MACE-MPA-0 (machine-learned potential) predicts that VGeH (#187) (remark: doubtful: it relaxed to a cell whose proportions differ from the given one's by over 8%) has a volume of 10.6 Å³ per atom.